Simulation summary

Q: What does HSE06-D3//r²SCAN+rVV10 give for WOF4 adsorbed on hydroxylated α-Al2O3(0001), with 15.3 bridging OH per nm² (coverage 0.73 per nm², intact) (remark: not checked against measurements)?
A: The adsorption energy, defined as E(adsorbate/surface) − E(surface) − E(free adsorbate) is -1.48 eV.

Q: What does B2GP-PLYP-D3(BJ)//ωB97X-D3(BJ) give for gaseous HfCl(OMe) (name: chloro(methoxo)hafnium) (remark: not checked against measurements)?
A: The vertical photodetachment energy of the anion is 0.83 eV.

Q: What does ωB97M-V//r²SCAN+rVV10 give for the reaction O-H* + Ru(cymene)(chd) → O-Ru(chd)(cymene·H)* (Ru(cymene)(chd) = (1,3-cyclohexadiene)(p-cymene)ruthenium) at a full inhibitor layer of (dimethylamino)trimethylsilane (bound by SiMe3(NMe2) + H* → SiC3H9* + C2H7N; 2.8 per nm²), less one molecule per cell, on amorphous SiO2 with 4.1 OH per nm² (1.45 nm² cell) (remark: not checked against measurements; one patch of a glass that a learned potential made; the slab has a lower form)?
A: The TS energy relative to separated reactants is 1.69 eV, the ΔE‡ (from the adsorbed state) is 2.75 eV, the inhibitor-induced shift in transition-state energy (inhibited minus uninhibited surface, each at its best site) is 1.16 eV and the E(adsorbed products) − E(separated reactants) is 0.24 eV.

Q: What does B2GP-PLYP-D3(BJ)//ωB97X-D3(BJ) give for the gas-phase dissociative ionization e⁻ + SiMeBr2 → SiMeBr + Br⁺ + 2 e⁻ (remark: not checked against measurements)?
A: The thermodynamic threshold energy at 0 K is 14.37 eV.

Q: What does rev-vdW-DF2 give for CH2NH* dissociation to CHNH* + H* at the (111) surface of iridium (remark: not checked against measurements)?
A: The energy of reaction with all species adsorbed separately is -0.17 eV.

Q: What does r2SCAN give for slip by 1/2[11-1] on (112) in W (Im-3m)?
A: The slip vector magnitude is 2.744 Å.

Q: What does HISS give for C_i in monoclinic HfO2 (net spin moment: 1 μB for charge +1, 0 μB for charge 0) (remark: the host also self-traps holes; such values missed their lab check)?
A: The vertical emission energy for radiative capture of a hole by the defect in charge state 0 is 2.75 eV and the vertical optical transition energy for hole ionization at q = +1 is 6.03 eV.

Q: What does LAK + Boltzmann transport with a constant relaxation time give for L12 YPd3 (relaxed using the r2SCAN functional) (remark: the same calculation in r2SCAN missed its lab check on Hall coefficients for a constant mean free path)?
A: The ordinary Hall coefficient R_0 in the weak-field limit at 295 K (negative for electron-like carriers) is 1.04 ×10⁻¹⁰ m³/C.

Q: What does HSE06 on r²SCAN geometries give for a Zn atom (bonded to 5 O at 1.94 to 2.33 Å) in amorphous InGaZnO4 (defect-free, quenched sample 5) (remark: such values missed their lab check; a learned potential made the glass)?
A: The ⁶⁷Zn C_Q is -32.7 MHz.

Task: estimate the harmonic transition-state theory on r²SCAN+rVV10//rev-vdW-DF2 result for the reaction Mo(N(CH3)2)* → Mo(CH3NCH2)* + H* on Si-terminated Mo3Si(110) (remark: the same calculation in rev-vdW-DF2 missed its lab check on barriers; the barrier may be too low, as DFT didn't follow the whole path).
Answer: log10(k_1/s⁻¹), forward step, T = 200 °C 5.9, log10(k_1/s⁻¹), forward step, T = 300 °C 7.3, log10(k_1/s⁻¹), forward step, T = 400 °C 8.4 and log10 of the reverse rate constant in s⁻¹ at 300 °C, per site at unit coverages 10.2

Q: What does rev-vdW-DF2 give for CHNH on Ni-terminated δ-Ni2Si(100), axes b < a < c?
A: The net QTAIM charge on the adsorbate is -0.33 e, the ΔΦ (after minus before adsorption) at one adsorbate per 1.05 nm² is -0.49 eV and the wavenumber of the stiffest harmonic adsorbate mode is 3319 cm-1.

Q: What does PBE0-D3(BJ)//ωB97X-D3(BJ) give for gaseous MoSCl2⁻ (quartet, anion of: dichlorosulfidomolybdenum) (remark: the doublet is spin-contaminated, so the true gap may differ much)?
A: The ΔE_el(quartet → doublet) is 0.42 eV.

Task: estimate the PBE0-D3(BJ)//ωB97X-D3(BJ) result for the gas-phase ion-pair formation e⁻ + (SiMe2OMe)2O → (CH3)2SiOSi(CH3)2OCH3⁺ (rearranged) + OCH3⁻ + e⁻ (parent molecule: 1,3-dimethoxytetramethyldisiloxane) (remark: not checked against measurements).
Answer: thermodynamic threshold energy at 0 K 8.35 eV

Task: estimate the r²SCAN+rVV10 result for MoO2Cl2 adsorbed on a full inhibitor layer of butanethiol (bound by BuSH + OH* → C4H9S* + H2O; 3.1 per nm²) on amorphous Ta2O5 with 4.7 OH per nm² (1.27 nm² cell) (remark: one patch of a glass that a learned potential made; the slab has a lower form).
Answer: shortest oxygen–hydrogen distance, from the molecule to the surface 1.92 Å, shortest chlorine–hydrogen distance, from the molecule to the surface 2.13 Å, d(Mo_mol···S_inh), shortest 2.51 Å, h(Mo) of the precursor above the uppermost heavy atom of the unperturbed layer -1.6 Å and net Bader charge on the adsorbed molecule -0.33 e

Task: estimate the optB88-vdW//rev-vdW-DF2 result for the surface step CH3CHO* + O* → CH2CHO* + OH* on the (110) face of molybdenum (remark: not checked against measurements).
Answer: energy of reaction with all species adsorbed separately 0.65 eV

Q: What does r²SCAN on HSE06 geometries give for the C_N–Ge_Si pair in β-Si3N4 (charge 0, spin 1/2, on the N site with 3 Si at a mean 1.73 Å, about Cs symmetry, nucleus: Ge with 3 N at 1.82 Å and 1 C at 1.86 Å, part of the defect, 1.86 Å from the atom with the most spin)?
A: The e²qQ/h of ⁷³Ge is 40.2 MHz and the site spin magnetisation (Voronoi-cell integration) is 0.005 electrons.